## interstitially incorporated Zn in amorphous SiO2, charge state q = +1, electron chemical potential at midgap, average over the cells' most stable sites
DD-PBE0 on r²SCAN geometries results
remark: not checked against measurements; a learned potential made the glass
E_sol (ref. free Zn atom): 0.14 eV

## titanium silicocarbide (P6_3/mmc, hexagonal), cobalt at the carbon position
PBEsol on r²SCAN geometries results
remark: not checked against measurements
dissolution energy of Co with bulk Co and diamond as reference states: 4.32 eV

## hydrogenated a-SiCN containing 21 atom % H (Si46N32C26H28 supercell), one NH3 molecule, at the minimum-energy site of one simulation cell, centre 0.46 Å from the closest atom of the guest-free glass, closest contact H···N = 1.43 Å
r²SCAN+rVV10 results
remark: not checked against measurements; the glass is a bond-switching model; bonds of the glass change; for the intact gas, which may also react with the glass; counted from a lower form of the glass
E(host + dissolved gas) − E(host) − E(free gas): -0.88 eV
ZPE correction to E_sol: 0.10 eV

## dimolybdenum nitride (I4_1/amd, tetragonal), titanium at the molybdenum position
r²SCAN results
remark: not checked against measurements; the host's order may not be its lowest; the perfect host can distort, which makes this less sure; may not be converged with the cell's size
E_sol(Ti), μ_Ti = E_bulk(Ti), μ_Mo = E_bulk(Mo): -2.50 eV

## interstitially incorporated Sr in amorphous Al2O3, charge state q = +2, electron chemical potential at midgap, average over the cells' most stable sites
r²SCAN results
remark: not checked against measurements; a learned potential made the glass
insertion energy relative to bulk Sr: -2.79 eV
E_sol (ref. free Sr atom): -4.62 eV

## interstitially incorporated Mo in amorphous Ga2O3, charge state q = +5, electron chemical potential at midgap, average over the cells' most stable sites
DD-PBE0 on r²SCAN geometries results
remark: not checked against measurements; a learned potential made the glass
E_sol (ref. free Mo atom): -7.98 eV

## Zr (P63/mmc), Co on Zr's site
RPBE on r²SCAN geometries results
remark: not checked against measurements
E_sol(Co) vs. bulk Co: 0.83 eV

## trinickel aluminide (Pm-3m, cubic), F bound to the Al vacancy, F coordinated by 1 Al and 2 Ni, one Ni displaced from its site onto the Al sublattice, vacancy formation energy included, F referenced to F2 gas and removed Al to elemental Al
RPBE on rescaled r²SCAN geometries results
remark: not checked against measurements; run without spin, though r2SCAN would give the crystal moments
solution energy without ZPE correction: 2.15 eV
solution energy including r2SCAN zero-point energy: 2.16 eV

## amorphous organosilicate dielectric (SiCOH) with a CH2 bridge fraction of 0.25 (model composition Si32C16O48H32), one He atom, at the minimum-energy site of one simulation cell, centre 2.35 Å from the closest atom of the guest-free glass, closest contact He···H = 2.42 Å
r²SCAN on r²SCAN+rVV10 geometries results
remark: not checked against measurements; the glass is a bond-switching model
E(host + dissolved gas) − E(host) − E(free gas): 0.02 eV

## H-containing amorphous SiOCN (11 at.% H, simulated as Si40O40N18C10H14), one triplet O2 molecule, at the minimum-energy site of one simulation cell, centre 2.95 Å from the closest atom of the guest-free glass, closest contact O···H = 2.54 Å
r²SCAN on r²SCAN+rVV10 geometries results
remark: not checked against measurements; the glass is a bond-switching model; the search can miss sites where the gas takes an electron or reacts
E(host + dissolved gas) − E(host) − E(free gas): -0.10 eV

## W (Pm-3n), F trapped at a vacancy, the lowest of the inequivalent W sites, F next to 3 W, including the vacancy's formation, F taken from F2 gas
r²SCAN results
remark: not checked against measurements
solution energy without ZPE correction: 2.43 eV
ZPE-corrected solution energy: 2.46 eV

## interstitially incorporated Cu in amorphous TeO2, charge state q = -1, electron chemical potential at midgap, average over the cells' most stable sites
DD-PBE0 on r²SCAN geometries results
remark: not checked against measurements; a learned potential made the glass
E_sol (ref. free Cu atom): -2.05 eV